ordered LaSb0.2As0.8 (P4/nmm)
functional: r2SCAN+rVV10
net spin moment: 0.00 μB per atom

BaTa2O11As2 (R32)
functional: DFT-r2SCAN
net spin moment: 0.00 μB per atom